With SOGGA, we obtain for rhombohedral ZrTi2NbN4 in R3m (on the lattice of ZrTi2VN4) a density of states within about 0.2 eV of the Fermi level of 0.374 states/eV per atom. With WC, we obtain for tetragonal TaNi in P4/mmm a density of states within about 0.2 eV of the Fermi level of 0.942 states/eV per atom, a mean Fermi velocity of 4.634 10⁵ m/s, a Drude plasma energy (mean over directions) of 6.631 eV, a Drude plasma energy (in the basal plane) of 6.741 eV, a Drude plasma energy (along c) of 6.405 eV and a resistivity times mean free path, ρλ (mean over directions) of 5.814 10⁻¹⁶ Ω m². With WC, we obtain for hexagonal LaCuP in P63/mmc (remark: doubtful: the average over energy may be far from the value at the Fermi level itself, and can even change the other way) a density of states within about 0.2 eV of the Fermi level of 0.772 states/eV per atom. With DFT (LDA), we obtain for MoPt in P4/mmm a density of states within about 0.2 eV of the Fermi level of 0.869 states/eV per atom and a mean Fermi velocity of 4.675 10⁵ m/s. Calculations on rhombohedral InCrO2 in R-3m with DFT (LDA) yield a density of states within about 0.2 eV of the Fermi level of 0.325 states/eV per atom, a mean Fermi velocity of 2.163 10⁵ m/s and a largest spin moment on one atom of 2.549 μB. Calculations on BaSi in Imma with SCAN yield a density of states within about 0.2 eV of the Fermi level of 0.314 states/eV per atom and a mean Fermi velocity of 5.570 10⁵ m/s. Calculations on tetragonal BaLuTe2 in P4/mmm with optB86b-vdW yield a density of states within about 0.2 eV of the Fermi level of 0.533 states/eV per atom and a mean Fermi velocity of 5.695 10⁵ m/s. Calculations on tetragonal ordered TaW0.5Mo0.5 in P4mm with SCAN yield a density of states within about 0.2 eV of the Fermi level of 0.581 states/eV per atom and a mean Fermi velocity of 7.452 10⁵ m/s. Calculations on monoclinic GaAl3N3As in Pm (+0.8% uniaxial strain along [100]) with DFT (LDA) yield a density of states within about 0.2 eV of the Fermi level of 0.074 states/eV per atom, an energy relative to the unstrained cell of 0.610 meV/atom and a uniaxial stress, positive in tension of 1.915 GPa. With r2SCAN+SOC, we obtain for tetragonal Au4Ag2ZnCd in I4/mmm a density of states within about 0.2 eV of the Fermi level of 0.278 states/eV per atom. Calculations on orthorhombic CsMgZn3Sb3 in Pmm2 (on the lattice of CsMgZn3As3) with DFT-PBEsol yield a density of states within about 0.2 eV of the Fermi level of 0.102 states/eV per atom. Calculations on rhombohedral VS2 in R3m (-3.6% uniaxial strain along [1-100]) with DFT (LDA) yield a density of states within about 0.2 eV of the Fermi level of 0.964 states/eV per atom, a mean Fermi velocity of 2.039 10⁵ m/s and a largest spin moment on one atom of 0.000 μB. With r2SCAN+rVV10, we obtain for V6Mo in R-3 a density of states within about 0.2 eV of the Fermi level of 1.365 states/eV per atom. With MS0, we obtain for hexagonal Y3CuZn2Al3 in P-62m a density of states within about 0.2 eV of the Fermi level of 0.478 states/eV per atom. Calculations on orthorhombic Au3Sn in Pmmn with optB86b-vdW yield a density of states within about 0.2 eV of the Fermi level of 0.247 states/eV per atom. With hybrid DFT (HSE06), we obtain for monoclinic ZrVC in C2/m a density of states within about 0.2 eV of the Fermi level of 0.413 states/eV per atom. With DFT (r2SCAN), we obtain for cubic NiCu7 in Fm-3m a density of states within about 0.2 eV of the Fermi level of 0.315 states/eV per atom. Calculations on GaAl3N3Bi in P3m1 with DFT (LDA) yield a density of states within about 0.2 eV of the Fermi level of 0.172 states/eV per atom. Calculations on tetragonal FeCoNi2 in P4/mmm (+2% biaxial strain in the (001) plane, other dimensions held) with DFT (r2SCAN) yield a density of states within about 0.2 eV of the Fermi level of 0.647 states/eV per atom, a mean Fermi velocity of 3.759 10⁵ m/s, a spin polarisation near the Fermi level of -55.29 %, a largest spin moment on one atom of 3.099 μB, an energy relative to the unstrained cell of 12.15 meV/atom and a mean in-plane stress, positive in tension of 8.260 GPa. With revTPSS, we obtain for orthorhombic Ti3NbN2 in Imm2 (remark: doubtful: the average over energy may be far from the value at the Fermi level itself, and can even change the other way) a density of states within about 0.2 eV of the Fermi level of 0.531 states/eV per atom. Calculations on MoTaSnSe6 in P3m1 with DFT (LDA) yield a density of states within about 0.2 eV of the Fermi level of 0.366 states/eV per atom. Calculations on hexagonal CaMg3 in P63/mmc with revTPSS yield a density of states within about 0.2 eV of the Fermi level of 0.550 states/eV per atom. Calculations on orthorhombic AuF2 in Cmce (-2% uniaxial strain along [001]) with HISS yield a density of states within about 0.2 eV of the Fermi level of 0.323 states/eV per atom. With DFT-PBEsol, we obtain for tetragonal LuCoIrGe2 in I-4m2 (+0.75% biaxial strain in the (001) plane) a density of states within about 0.2 eV of the Fermi level of 0.468 states/eV per atom, an energy relative to the unstrained cell of 1.527 meV/atom and a mean in-plane stress, positive in tension of 1.899 GPa. With DFT (r2SCAN), we obtain for orthorhombic TiMoGe2Si2 in Amm2 (+2% uniaxial strain along [001]) a density of states within about 0.2 eV of the Fermi level of 0.401 states/eV per atom, an energy relative to the unstrained cell of 5.373 meV/atom and a uniaxial stress, positive in tension of 5.909 GPa. With DFT-PBEsol, we obtain for tetragonal Si2C in I-4m2 a density of states within about 0.2 eV of the Fermi level of 0.228 states/eV per atom. With mTASK, we obtain for tetragonal CaPtN in P42/mmc (+4.5% biaxial strain in the (110) plane) a density of states within about 0.2 eV of the Fermi level of 0.255 states/eV per atom. With DFT (LDA), we obtain for orthorhombic TaAu in Cmme (at 5 GPa) a density of states within about 0.2 eV of the Fermi level of 0.674 states/eV per atom and a mean Fermi velocity of 4.963 10⁵ m/s. Calculations on hexagonal AuMg5 in P-62m with DFT (r2SCAN) yield a density of states within about 0.2 eV of the Fermi level of 0.261 states/eV per atom. With HISS+SOC, we obtain for monoclinic W4Nb3Mo in Cm a density of states within about 0.2 eV of the Fermi level of 0.405 states/eV per atom. With LAK, we obtain for cubic HfPdAgCd in F-43m a density of states within about 0.2 eV of the Fermi level of 0.626 states/eV per atom and a mean Fermi velocity of 4.881 10⁵ m/s. With TM, we obtain for tetragonal SrMg4 in I4/m a density of states within about 0.2 eV of the Fermi level of 0.483 states/eV per atom.